First-principles data

compound	space group	case	method	remark	result
Zr2Pt2AlSb	I-42d, no. 122	hole carriers	r2SCAN with spin–orbit coupling	The undoped crystal's own electrons and holes change the coefficient by 10 μV/K or more up to 10¹⁸ per cm³ at 900 K, and the second set's often at heavier doping and lower temperature too. Those values hang on the gap, and on giving electrons and holes the same relaxation time. HSE06 gives these bands a gap of 1.33 eV	thermopower at 600 K for a doping level of 1e+18 cm⁻³ 705 μV/K; thermopower at 600 K for a doping level of 1e+19 cm⁻³ 507 μV/K; thermopower at 600 K for a doping level of 1e+20 cm⁻³ 310 μV/K; thermopower at 600 K for a doping level of 1e+21 cm⁻³ 128 μV/K
VSe4	C2/c	at 300 K	r2SCAN+rVV10	-	lattice contribution to the thermal conductivity along a within one grain of size 100 nm 4.2 W/mK; phonon thermal conductivity in the b direction inside one 100 nm grain 0.53 W/mK; lattice thermal conductivity along the c axis within a single 100 nm grain 0.80 W/mK
MgCd4O5	I-4, no. 82	hole carriers	HSE06 with spin–orbit coupling	-	maximum PF/τ at 300 K 20 ×10¹⁰ W/(m K² s); maximum PF/τ at 600 K 43 ×10¹⁰ W/(m K² s); maximum PF/τ at 900 K 54 ×10¹⁰ W/(m K² s)
vacancy-ordered double perovskite cesium hexachlorotitanate	-	-	r2SCAN+rVV10 and r2SCAN	-	band center of the strongest IR absorption 326 cm⁻¹; integrated IR intensity (strongest peak) 1644 km/mol; total intensity of the IR-active modes 1946 km/mol; frequency of the highest polar LO mode 376 cm⁻¹